## RuAl₅ (I4/mcm)
SevenNet-l3i5 (machine-learned potential) results
bulk modulus B0: 105 GPa

## Ga4AlN2As3 (R3m)
AM05 results
near-Fermi-level density of states (DOS, window half-width ≈ 0.2 eV): 0.108 states/eV per atom

## ScCuSSe (P3m1), at the lattice parameters of LuCuSSe
HSE03 results
calculated direct band gap: 2.155 eV

## Lu4PAsBiSb (P2/m)
r2SCAN meta-GGA results
volume: 25.1 Å^3/atom

## Tl2HgSiSe4 (I-42m), +3% biaxial strain in the (100) plane, other dimensions held
MN12-SX results
calculated band gap Eg: 1.92 eV

## Hf3GeO8 (Immm)
HSE06 hybrid DFT results
calculated direct band gap: 3.984 eV

## Nb₃In (P4/mmm)
r2SCAN meta-GGA results
resistivity ρ at 300 K: 29.4 micro-ohm cm

## Ge₂HfN₄ (R3m)
vdW-DF3-opt2 results
calculated band gap Eg: 1.01 eV

## Co₃Al (I4/mmm)
HSEsol results
remark: doubtful
volume: 11.4 Å^3/atom

## AuPd2 (Immm)
r2SCAN meta-GGA results
near-Fermi-level density of states (DOS, window half-width ≈ 0.2 eV): 1.403 states/eV per atom
Fermi velocity averaged over the Fermi surface: 2.757 10⁵ m/s
Hill shear modulus: 35.10 GPa
VRH-averaged elastic modulus E: 98.68 GPa
ν (Hill average): 0.406
vL (polycrystal): 3.927 km s⁻¹

## LaGa (P2₁/m)
HSE03 results
near-Fermi-level density of states (DOS, window half-width ≈ 0.4 eV): 0.835 states/eV per atom

## HgGaAlS₃Se (P1), (010) in-plane biaxial strain of -3%
HSE06 hybrid DFT results
calculated direct band gap: 2.502 eV

## Li2MgI4 (Cmmm)
DFT (PBEsol) results
static εr: 10.5

## HfVSe2Te2 (P-6m2)
HSE06 hybrid DFT results
near-Fermi-level density of states (DOS, window half-width ≈ 0.2 eV): 0.285 states/eV per atom
DOS spin polarization near EF: 37.62 %
highest spin magnetic moment among all atomic sites: 1.685 μB

## Ba2La4SO7 (R3m), +4.5% biaxial strain in the (0001) plane
HSE06 hybrid DFT results
calculated band gap Eg: 4.53 eV

## Al₃GaS₄F₄ (P3m1)
rVV10 results
volume: 19.3 Å^3/atom